YRhAl5 (P4/mmm) by r2SCAN → reflectance (λ = 450 nm) 50 %, reflectance (λ = 550 nm) 53 %, reflectance (λ = 633 nm) 54 %, reflectance (λ = 650 nm) 54 %
La2Pt3Ga (Fmmm) by r2SCAN → reflectance (λ = 450 nm) 46 %, reflectance (λ = 550 nm) 43 %, reflectance (λ = 633 nm) 46 %, reflectance (λ = 650 nm) 47 %
monoclinic Ga2La8Rh (C2/m, monoclinic) by r2SCAN → reflectance (λ = 450 nm) 60 %, reflectance (λ = 550 nm) 63 %, reflectance (λ = 633 nm) 63 %, reflectance (λ = 650 nm) 63 %
Sr2PdPt3Si4 (P-4m2) by r2SCAN → reflectance (λ = 450 nm) 44 %, reflectance (λ = 550 nm) 65 %, reflectance (λ = 633 nm) 64 %, reflectance (λ = 650 nm) 65 %
tetragonal Ho5Ni2Sb (I4/mcm, tetragonal) by r2SCAN → reflectance (λ = 450 nm) 44 %, reflectance (λ = 550 nm) 52 %, reflectance (λ = 633 nm) 54 %, reflectance (λ = 650 nm) 53 %
orthorhombic Ga3LiRu2 (Cmmm, orthorhombic) by r2SCAN → reflectance (λ = 450 nm) 41 %, reflectance (λ = 550 nm) 49 %, reflectance (λ = 633 nm) 49 %, reflectance (λ = 650 nm) 49 %
TiGeSi (Cmcm) by r2SCAN → reflectance (λ = 450 nm) 51 %, reflectance (λ = 550 nm) 51 %, reflectance (λ = 633 nm) 52 %, reflectance (λ = 650 nm) 52 %
tetragonal CoHf4P (P4/mcc, tetragonal) by r2SCAN → reflectance (λ = 450 nm) 47 %, reflectance (λ = 550 nm) 48 %, reflectance (λ = 633 nm) 52 %, reflectance (λ = 650 nm) 53 %
Hf3AuC (Pm-3m) by r2SCAN → reflectance (λ = 450 nm) 53 %, reflectance (λ = 550 nm) 45 %, reflectance (λ = 633 nm) 41 %, reflectance (λ = 650 nm) 41 %
orthorhombic LaRhSi2 (Cmcm, orthorhombic) by r2SCAN → reflectance (λ = 450 nm) 43 %, reflectance (λ = 550 nm) 47 %, reflectance (λ = 633 nm) 49 %, reflectance (λ = 650 nm) 49 %
tetragonal Nb3S (I-42m, tetragonal) by r2SCAN → reflectance (λ = 450 nm) 60 %, reflectance (λ = 550 nm) 60 %, reflectance (λ = 633 nm) 62 %, reflectance (λ = 650 nm) 63 %
orthorhombic AuS4Sc6 (Cmcm, orthorhombic) by r2SCAN → reflectance (λ = 450 nm) 37 %, reflectance (λ = 550 nm) 48 %, reflectance (λ = 633 nm) 55 %, reflectance (λ = 650 nm) 56 %